formula; space group; method; net magnetization [μB/atom]
triclinic iron oxyhydroxide; P1̄; r2SCAN+U; 0.00